DFT results

formula & case & functional & remark & result \\
\hline
amorphous InGaZnO4 (cooled at 3 K/ps) & Zn atom (bonded to 4 O at 1.93 to 2.11 Å), defect-free, quenched sample 1 & HSE06 on r2SCAN geometries & such values missed their lab check; a learned potential made the glass & zinc-67 quadrupolar coupling C_Q 31.5 MHz \\
amorphous indium gallium zinc oxide with an atomic ratio of In:Ga:Zn = 1:3:2 & Zn atom (bonded to 4 O at 1.87 to 2.10 Å), defect-free, quenched sample 4 & LAK on r2SCAN geometries & such values missed their lab check; a learned potential made the glass & zinc-67 quadrupolar coupling C_Q 24.9 MHz \\
amorphous In-Zn oxide (In:Zn = 1:3) & Zn atom (bonded to 4 O; 2.43 Å from the defect) at an O vacancy holding two H (charge +2; as one H on metal and a hydroxyl; the missing O was bonded to 1 In and 3 Zn; nearest metals Zn at 2.0 Å, Zn at 2.3 Å, Zn at 2.4 Å, In at 2.4 Å and Zn at 3.2 Å) & HSE06 on r2SCAN geometries & such values missed their lab check; a learned potential made the glass; the sign means little, as η is near 1 & zinc-67 quadrupolar coupling C_Q -24.9 MHz \\
amorphous indium gallium zinc oxide with an atomic ratio of In:Ga:Zn = 2:1:1 & Zn atom (neighbours O at 1.95, 2.03 and 2.05 Å; H at 1.65 Å; nearest metal Zn at 2.97 Å; 1.65 Å from the defect) at an O vacancy holding one H (charge +1; as H on metal; the missing O was bonded to 1 In, 1 Ga and 1 Zn; nearest metals Zn at 1.7 Å, In at 2.1 Å, Ga at 2.5 Å, Ga at 3.0 Å and Zn at 3.6 Å) & LAK on r2SCAN geometries & such values missed their lab check; a learned potential made the glass; includes a lasting rearrangement of the glass & zinc-67 quadrupolar coupling C_Q 20.3 MHz; EFG tensor asymmetry 0.25 \\
amorphous indium gallium zinc oxide with an atomic ratio of In:Ga:Zn = 1:3:6 & Zn atom (bonded to 3 O and 1 H; to 4 O without the defect; 1.95 Å from the defect) at an O vacancy holding one H (charge -1; as H on metal; the missing O was bonded to 1 Ga and 3 Zn; nearest metals Ga at 1.8 Å, Zn at 1.9 Å, Zn at 2.2 Å, Zn at 2.6 Å and Zn at 3.3 Å) & LAK on r2SCAN geometries & such values missed their lab check; a learned potential made the glass; metals trap two of the electrons, and in HSE06 such forms are almost never as stable as charge +1 & zinc-67 quadrupolar coupling C_Q 31.8 MHz \\
a-GaZnO (Ga:Zn = 1:1) & Zn atom (bonded to 4 O; 3.10 Å from the defect) at an O vacancy holding one H (charge +1; as H on metal; the missing O was bonded to 2 Ga and 2 Zn; nearest metals Zn at 1.8 Å, Zn at 2.0 Å, Ga at 2.5 Å, Zn at 3.0 Å and Ga at 3.0 Å) & r²SCAN & such values missed their lab check; a learned potential made the glass & zinc-67 quadrupolar coupling C_Q -22.1 MHz; EFG tensor asymmetry 0.73 \\
amorphous indium gallium zinc oxide with an atomic ratio of In:Ga:Zn = 1:1:4 & Zn atom (bonded to 4 O at 1.88 to 2.08 Å) (the highest in coupling of 3 such), defect-free, quenched sample 2 & HSE06 on r2SCAN geometries & such values missed their lab check; a learned potential made the glass & zinc-67 quadrupolar coupling C_Q 23.1 MHz \\
amorphous indium gallium zinc oxide with an atomic ratio of In:Ga:Zn = 2:1:2 & Zn atom (bonded to 4 O; 3.96 Å from the defect) at an O vacancy holding two H (charge 0; as two H on metals; the missing O was bonded to 1 In, 1 Ga and 2 Zn; nearest metals Zn at 2.0 Å, Zn at 2.0 Å, Ga at 2.5 Å, In at 2.8 Å and Zn at 3.1 Å) & LAK on r2SCAN geometries & such values missed their lab check; a learned potential made the glass; includes a lasting rearrangement of the glass & zinc-67 quadrupolar coupling C_Q -22.2 MHz \\
amorphous indium gallium zinc oxide with an atomic ratio of In:Ga:Zn = 1:1:2 & Zn atom (bonded to 4 O; 3.18 Å from the defect) at an O vacancy (charge +2; the missing O was bonded to 2 In and 2 Zn; nearest metals In at 2.0 Å, Zn at 2.4 Å, In at 2.5 Å, Zn at 3.2 Å and Zn at 3.3 Å) & LAK on r2SCAN geometries & such values missed their lab check; a learned potential made the glass; includes a lasting rearrangement of the glass & zinc-67 quadrupolar coupling C_Q -10.6 MHz \\
amorphous indium gallium zinc oxide with an atomic ratio of In:Ga:Zn = 10:1:1 & Zn atom (bonded to 5 O; 3.48 Å from the defect) at an O vacancy holding one H (charge +1; as H on metal; the missing O was bonded to 4 In; nearest metals In at 2.0 Å, In at 2.3 Å, In at 2.6 Å, In at 2.7 Å and Ga at 3.4 Å) & HSE06 on r2SCAN geometries & such values missed their lab check; a learned potential made the glass & zinc-67 quadrupolar coupling C_Q 16.1 MHz \\
amorphous indium gallium zinc oxide with an atomic ratio of In:Ga:Zn = 3:1:2 & Zn atom (neighbours O at 1.98, 2.00, 2.09 and 2.33 Å; H at 1.67 Å; nearest metal Ga at 2.99 Å; 1.67 Å from the defect) at an O vacancy holding one H (charge -1; as H on metal; the missing O was bonded to 2 In, 1 Ga and 1 Zn; nearest metals Ga at 1.9 Å, Zn at 1.9 Å, In at 2.1 Å, In at 2.3 Å and In at 3.7 Å) & LAK on r2SCAN geometries & such values missed their lab check; a learned potential made the glass; metals trap two of the electrons, and in HSE06 such forms are almost never as stable as charge +1 & zinc-67 quadrupolar coupling C_Q 20.6 MHz; EFG tensor asymmetry 0.59 \\
a-InZnO (In:Zn = 1:2) & Zn atom (bonded to 3 O; to 4 O without the defect; 2.56 Å from the defect) at an O vacancy (charge 0; the missing O was bonded to 1 In and 3 Zn; nearest metals In at 1.9 Å, Zn at 2.0 Å, Zn at 2.5 Å, Zn at 2.6 Å and Zn at 3.3 Å) & HSE06 on r2SCAN geometries & such values missed their lab check; a learned potential made the glass; the structure isn't a minimum in HSE06; includes a lasting rearrangement of the glass & zinc-67 quadrupolar coupling C_Q 56.0 MHz \\
amorphous indium gallium zinc oxide with an atomic ratio of In:Ga:Zn = 2:1:3 & Zn atom (bonded to 4 O; 3.24 Å from the defect) at interstitial H (charge -1; as H on metal; nearest metals Ga at 1.7 Å, Zn at 2.0 Å, Zn at 2.4 Å, Zn at 2.8 Å and Zn at 3.2 Å) & HSE06 on r2SCAN geometries & such values missed their lab check; a learned potential made the glass; usually not the lowest form at this charge & zinc-67 quadrupolar coupling C_Q 22.8 MHz \\
a-GaZnO (Ga:Zn = 1:5) & Zn atom (bonded to 4 O; 2.79 Å from the defect) at interstitial H (charge -1; as H on metal; nearest metals Zn at 1.6 Å, Zn at 2.7 Å, Zn at 2.8 Å, Zn at 3.0 Å and Zn at 3.2 Å) & LAK on r2SCAN geometries & such values missed their lab check; a learned potential made the glass; usually not the lowest form at this charge; includes a lasting rearrangement of the glass & zinc-67 quadrupolar coupling C_Q 18.7 MHz \\
amorphous indium gallium zinc oxide with an atomic ratio of In:Ga:Zn = 5:1:6 & Zn atom (bonded to 5 O at 1.95 to 2.13 Å), defect-free, quenched sample 1 & LAK on r2SCAN geometries & such values missed their lab check; a learned potential made the glass & zinc-67 quadrupolar coupling C_Q 14.3 MHz \\
amorphous In-Ga-Zn oxide (In:Ga:Zn = 5:1:3) & Zn atom (bonded to 5 O; 3.55 Å from the defect) at an O vacancy (charge 0; the missing O was bonded to 2 In, 1 Ga and 1 Zn; nearest metals Ga at 1.7 Å, Zn at 1.7 Å, In at 2.5 Å, In at 3.0 Å and Ga at 3.5 Å) & r²SCAN & such values missed their lab check; a learned potential made the glass & zinc-67 quadrupolar coupling C_Q -11.9 MHz; EFG tensor asymmetry 0.60 \\
a-InZnO (In:Zn = 1:1) & Zn atom (bonded to 4 O at 1.96 to 2.06 Å), defect-free, quenched sample 4 & r²SCAN & such values missed their lab check; a learned potential made the glass & zinc-67 quadrupolar coupling C_Q 34.6 MHz; EFG tensor asymmetry 0.33 \\